Calculated properties

Within rVV10, ordered GeS$_{0.5}$Se$_{0.5}$ in Pm, No. 6 (under biaxial strain of +2% in the (001) plane) is found to have a volume of 24.3 Å³ per atom.

Within DFT (PBE), La$_2$Au$_2$GeIn in P3m1, No. 156 is found to have a formation energy of -0.76 eV per atom.

Within rev-vdW-DF2, Sc2Ge2Te5 in P-3m1 (-0.5% uniaxial strain along [1-100]) is found to have a mean transverse strain of 0.117 %.

Within DFT (r2SCAN), SnSrTa$_2$O$_6$ in P4/mmm, No. 123 is found to have a density of states within about 0.2 eV of the Fermi level of 0.391 states/eV per atom.